Calculated properties

V$_5$Se$_4$ (C2/m) | r2SCAN | rigidity modulus 42 GPa | Young's modulus (Y) 102 GPa
BaMg2Ag3 (Cmcm) | r2SCAN | rigidity modulus 14 GPa | Young's modulus (Y) 39 GPa
Ga$_5$As$_3$S$_3$ (Cm) | r2SCAN+rVV10 | rigidity modulus 35 GPa | Young's modulus (Y) 87 GPa
Sr4GeAs4 (P-43n) | r2SCAN+rVV10 | rigidity modulus 30 GPa | Young's modulus (Y) 74 GPa
Zr$_5$Si$_4$ (P4$_1$2$_1$2) | r2SCAN | rigidity modulus 89 GPa | Young's modulus (Y) 221 GPa
two-layer pseudowollastonite (CaSiO$_3$) | r2SCAN | rigidity modulus 51 GPa | Young's modulus (Y) 129 GPa
W3Ni2N (P4132) | r2SCAN | rigidity modulus 170 GPa | Young's modulus (Y) 435 GPa
Tl4As2O7 (P-3m1) | r2SCAN+rVV10 | rigidity modulus 18 GPa | Young's modulus (Y) 47 GPa
gray As (R$\bar{3}$m) | LDA | rigidity modulus 42 GPa | Young's modulus (Y) 103 GPa; vs experiment: Young's modulus 75.8 GPa
BaLa$_4$Cu$_4$FeO$_{13}$ (P4/m) | r2SCAN+U | rigidity modulus 60 GPa | Young's modulus (Y) 158 GPa
Er$_2$Pd$_3$Ga$_5$ (Cmc2$_1$) | r2SCAN | rigidity modulus 34 GPa | Young's modulus (Y) 93 GPa
Cr2B (I4/mcm) | r2SCAN | rigidity modulus 205 GPa | Young's modulus (Y) 506 GPa
SrCu$_3$Mn$_4$O$_{12}$ (Im$\bar{3}$) | r2SCAN+U+rVV10 | rigidity modulus 134 GPa | Young's modulus (Y) 334 GPa
La$_2$CoSb$_4$ (P$\bar{4}$m2) | r2SCAN | rigidity modulus 33 GPa | Young's modulus (Y) 84 GPa
KCO2N5 (P21/c) | r2SCAN | rigidity modulus 5 GPa | Young's modulus (Y) 14 GPa
LiHf$_4$Te$_8$ (C2/m) | r2SCAN | rigidity modulus 20 GPa | Young's modulus (Y) 47 GPa